Simulation summary

an isolated pair of neutral Rh and Cs atoms, lowest electronic state found, the interaction energy over the bare nuclei's repulsion; scalar-relativistic r2SCAN (remark: not checked against measurements); screening function at r = 1.4 Å 0.00164; screening function at r = 1.5 Å 0.00107; screening function at r = 1.6 Å 0.000670; screening function at r = 1.8 Å 0.000196; screening function at r = 2 Å -1.74e-05; screening function at r = 2.2 Å -9.32e-05
two-atom system of uncharged N and Ru in free space, lowest electronic state found, interaction energy divided by the bare nuclear Coulomb repulsion; scalar-relativistic r2SCAN (remark: not checked against measurements); screening function at r = 0.45 Å 0.0859; screening function at r = 0.5 Å 0.0709; screening function at r = 0.6 Å 0.0476; screening function at r = 0.7 Å 0.0302; screening function at r = 0.8 Å 0.0185; screening function at r = 0.9 Å 0.0110